Compound & Symmetry & Case & Method & Remark & ω$_{max}$(Γ) [1/cm] \\
\hline
cubic Bi$_2$O$_7$Pb$_2$ & Fd$\bar{3}$m & - & MACE-MPA-0 (machine-learned potential) & without LO-TO splitting & 547 \\
HfSe2 & P-3m1 & on the lattice of HfS2 & PBE+D3(BJ) & without LO-TO splitting & 237 \\
MnCoNi6 & P4/mmm & - & PET-OMat-S (machine-learned potential) & without LO-TO splitting & 279 \\
Pt3Te2 & - & sheet & PET-OMat-S (machine-learned potential) & without LO-TO splitting & 185 \\
trigonal CoNiTe$_2$ & P$\bar{3}$m1 & - & DFT (PBE) & without LO-TO splitting & 206 \\
CsCl-type ruthenium aluminide & - & +3% biaxial strain parallel to (001) & DFT (PBEsol) & without LO-TO splitting & 304 \\
orthorhombic AlIn$_2$N$_3$ & Imm2 & uniaxially strained by -3.6% along [001], zero transverse strain & SevenNet-l3i5+D3(BJ) (machine-learned potential) & without LO-TO splitting & 712 \\
cubic K3Sb & Fm-3m & - & r2SCAN meta-GGA & without LO-TO splitting & 118 \\